The reaction BuCCH → C6H9* + H* (by C-H scission; BuCCH = 1-hexyne) on amorphous HfO2 film surface with an areal OH density of 6.7/nm² (surface cell area 1.19 nm²) was studied in r2SCAN+rVV10 (remark: one patch of a glass that a learned potential made), where its Bader atomic charge of the Hf atom taking part in the reaction, at the transition state equals 2.71 e, its Bader atomic charge of the O atom taking part in the reaction, at the transition state equals -1.25 e, its Bader atomic charge of the C atom taking part in the reaction, at the transition state equals -0.13 e and its Bader atomic charge of the H atom taking part in the reaction, at the transition state equals 0.52 e.